Calculated properties

compound; space group; system; functional; remark; result
delafossite CuScO₂; R-3m, No. 166; Cd substituting for Sc (CdSc), 1-in-13 replacement; DFT-r2SCAN; -; "total magnetic moment per cell 1 μ_B; largest atomic spin magnetic moment 0.104 μ_B"
Ta₉Pd₂₅Si₂ (tantalum palladium silicide); Immm, No. 71; middle dopant–dopant configuration; DFT-PBEsol; -; "N(E) within ~0.4 eV of E_F 0.431 states/eV per atom; pairwise interaction energy ΔE_int (positive = repulsive) 0.171 eV"
Ba₂GeTe₂F₂; P-4m2, No. 115; As substituting for Te (AsTe), 1-in-8 replacement; DFT-r2SCAN; -; "unit cell dimension a 4.480 Å; c-axis length 10.00 Å; ⟨d⟩ from the doped site to its 2 NNs 2.509 Å; change in average atomic volume -2.346 %"
Sc₅SbTe₄; I4/m, No. 87; -; DFT-r2SCAN; -; N(E) within ~0.2 eV of E_F 0.679 states/eV per atom
Y₂GeSb(001) slab; Cmcm, No. 63; 6.1 Å thin film; DFT-r2SCAN; -; "avg. NN distance r_NN 2.887 Å; slab thickness between the outermost nuclei 4.579 Å; minimum nearest-neighbour distance 2.591 Å"
ordered MgSe₀.₅Te₀.₅; R3m, No. 160; Bi substituting for Se (BiSe), 1-in-16 replacement; DFT-PBEsol; -; energy of substitution 3.3 eV
Ta₃ReSe₈ (tantalum rhenium selenide); Imm2, No. 44; neutral antisite Re on the Ta sublattice (ReTa) (site 2 of 2), 24-site supercell, all Δμ = 0 relative to the elemental phases; DFT-r2SCAN; doubtful: it includes the strain energy of another functional's geometry; formation energy 0.8 eV
Sc₂InN₃ (scandium indium nitride); Cmcm, No. 63; (001) facet, 4.5 Å thin film; DFT-HSE06; -; electron affinity (EA) 2.1 eV
orthorhombic KCNS(010) slab; -; 9.9 Å thin film; HSE06@PBE; -; electron affinity (EA) 1.3 eV
BaMgSi; Pnma; (010) surface, 11.9 Å film; PBEsol+D3; -; ionisation energy 2.6 eV
Zr₃FeAl₃Si₂ (zirconium iron aluminum silicide); P31m, No. 157; neutral antisite Fe on the Zr sublattice (FeZr), cell size N_atoms = 27; LAK; doubtful: the cells may be in different spin or electronic states, so their differences needn't come from the stated change; "N(E) within ~0.4 eV of E_F 0.443 states/eV per atom; degree of spin polarisation around E_F 1.40 %; total magnetic moment per cell 6.436 μ_B"
Ag₂GeS₂Te(100) slab; Imm2, No. 44; 6.2 Å thin film; optB88-vdW; -; electron affinity (EA) 4.5 eV